Simulation summary

MnP-type NiSi with S substituted on Ni sites at the (101) twin boundary, area per solute atom of 1.01 nm² | GGA-PBEsol (remark: not checked against measurements; the fracture surfaces are metastable) | Rice-Wang change in the work of separation per solute atom (negative if embrittling) (solute at its most stable site on either fracture surface) -2.22 eV
titanium at the coincidence-lattice interface of copper (111) with the nitrogen-terminated (0001) face of WC-type TaN, Γ = 1/0.66 atoms/nm², 4:3 interface supercell, twisted by 30°, TaN lattice strained -0.6% and -0.6% | RPBE (remark: the same calculation in r2SCAN missed its lab check; an idealized interface, with no sites tried inside the TaN; the two sides sheared, so it depends on the coverage; the fracture surfaces are metastable) | Rice-Wang change in the work of separation per solute atom (negative if embrittling) (solute on the TaN fracture surface) -0.24 eV